Computed values

LAK on r²SCAN geometries gives an O atom (bonded to 3 In and 1 Zn at 2.02 to 2.64 Å) in low-density non-crystalline InGaZnO<sub>4</sub> (mass density 5.24 g/cm³) (undefected host, quenched structure no. 3) (remark: such values missed their lab check; a learned potential made the glass) a ¹⁷O C_Q of 2.44 MHz.